Simulation summary

amorphous InGaZnO₄ generated with a cooling rate of 270 K/ps, O atom (neighbours Ga at 1.81 Å (which has 4 O), Ga at 1.82 Å (4 O), Zn at 2.00 Å (4 O); 2.37 Å from the defect) at an O vacancy (charge +2; the missing O was bonded to 1 In, 1 Ga and 1 Zn; nearest metals Zn at 2.0 Å, In at 2.3 Å, Ga at 2.5 Å, Zn at 3.1 Å and In at 3.3 Å) by r2SCAN with half a core hole (remark: such values missed their lab check; a learned potential made the glass) => shift of the onset of the O K-edge absorption (relative to the same atom without the defect) -0.03 eV, shift of the centroid of the O K-edge absorption (relative to the same atom without the defect) 0.33 eV